DFT results

When a neutral As vacancy in SrPd2SnAs [P4/nmm] (30-atom cell, from the pure elements) is calculated with r2SCAN, the formation enthalpy is 1.09 eV.
We ran WC on a neutral silicon vacancy defect (site 3 of 5) in SnSi5 [Cmc21] (36-atom supercell, Sn-rich conditions) (remark: doubtful: it includes the strain energy of another functional's geometry) and found that its formation enthalpy is 2.89 eV.